KScCuO3 (Imm2) by DFT (PBE) -> formation energy -1.75 eV per atom
Ge5SiN8 (I-4) by SevenNet-l3i5+D3(BJ) (machine-learned potential) -> formation energy -0.32 eV per atom
ordered Ta0.5Nb0.5N (P3m1) by revPBE -> formation energy -0.84 eV per atom
Cu3CSe (Pmmm) by DFT (PBE) -> formation energy 0.52 eV per atom
stannite copper zinc tin selenide by DFT (r2SCAN) -> formation energy -0.47 eV per atom [experiment: Cu2ZnSnSe4 (I-4): formation enthalpy = -391.91 kJ/mol (298 K, calorimetry from elements)]
ZrTaWC3 (P-3m1), P-3m1 site ordering, fraction of unlike pairs = 33% by DFT-LDA (remark: doubtful: it includes the strain energy of another functional's geometry) -> formation energy -0.52 eV per atom
Lu2F3Cl3 (P-6m2) by DFT (PBE) (remark: doubtful: it includes the strain energy of another functional's geometry) -> formation energy -2.62 eV per atom
YAl2B3N6 (P-6m2) by rVV10 -> formation energy 0.27 eV per atom
LiNbS3 (R3c) by PET-MAD-S 1.6 (machine-learned potential) -> formation energy -1.13 eV per atom
In4Ga4S3Se5 (P3m1) by PBE+D3(BJ) -> formation energy -0.53 eV per atom
TaBiSb2O10 (Pm) by DFT (PBEsol) (remark: doubtful: it includes the strain energy of another functional's geometry) -> formation energy -1.27 eV per atom
TaNbN (P3m1) by DFT (PBE) (remark: doubtful: it includes the strain energy of another functional's geometry) -> formation energy -0.82 eV per atom
CrMnTe2 (P4/mmm) by SevenNet-l3i5 (machine-learned potential) -> formation energy -0.06 eV per atom
ordered ZnS0.25Se0.5Te0.25 (P3m1) by AM05 (remark: doubtful: it includes the strain energy of another functional's geometry) -> formation energy -0.50 eV per atom
Tl6Sb5Bi (P-4m2) by PET-OMAD-S (machine-learned potential) -> formation energy 0.18 eV per atom
ordered Mg0.5Cd0.25Zn0.25Te (P3m1) by DFT (r2SCAN) (remark: doubtful: it includes the strain energy of another functional's geometry) -> formation energy -0.79 eV per atom
HfTa (P-3m1) by DFT (PBEsol) -> formation energy 0.25 eV per atom
ordered CdSn0.5Ge0.5S2, sheet by PET-OMat-S (machine-learned potential) -> formation energy -0.35 eV per atom
Co2Ag3Cu11 (P3m1) by vdW-DF (remark: doubtful: it includes the strain energy of another functional's geometry) -> formation energy 0.28 eV per atom
PbZrBr6 (P312) by r²SCAN+D3(BJ) -> formation energy -1.61 eV per atom
FeBrCl (P4/nmm) by SCAN (remark: doubtful: it includes the strain energy of another functional's geometry) -> formation energy -0.47 eV per atom
Cu2CdSiSe4 (I-4) by MACE-MPA-0 (machine-learned potential) -> formation energy -0.38 eV per atom
CoCu4O5 (P3m1) by DFT (PBEsol) -> formation energy -0.51 eV per atom
AgCuAuSn (F-43m) by DFT (PBEsol) -> formation energy 0.02 eV per atom
Cd3Se2Te (I4/mmm) by DFT (PBEsol) -> formation energy -0.38 eV per atom
PtNi2Sn (Fm-3m) by SevenNet-l3i5 (machine-learned potential) -> formation energy -0.23 eV per atom
Sc3AlO6 (R3) by optB86b-vdW (remark: doubtful: it includes the strain energy of another functional's geometry) -> formation energy -3.62 eV per atom
In5AlP4As2 (Cm) by DFT-LDA (remark: doubtful: it includes the strain energy of another functional's geometry) -> formation energy -0.27 eV per atom
HfGeSi2O8 (I-4m2) by DFT (PBE) -> formation energy -2.39 eV per atom
GeSb2Se4 (I-4m2) by DFT (PBEsol) -> formation energy -0.16 eV per atom
Cu2ScAlO4 (P-3m1) by DFT (r2SCAN) (remark: doubtful: it includes the strain energy of another functional's geometry) -> formation energy -2.39 eV per atom
K6SbPTe8 (Amm2) by PET-OMat-S (machine-learned potential) -> formation energy -0.64 eV per atom